InGaZnO4 in a low-density amorphous state at 5.53 g/cm³, O atom (bonded to 3 In; 2.89 Å from the defect) at an O vacancy (charge +2; the missing O was bonded to 3 In and 1 Ga; nearest metals Ga at 2.1 Å, In at 2.3 Å, In at 2.6 Å, In at 2.6 Å and Ga at 3.3 Å)
functional: LAK on r2SCAN geometries
remark: such values missed their lab check; a learned potential made the glass; includes a lasting rearrangement of the glass
¹⁷O C_Q: 2.55 MHz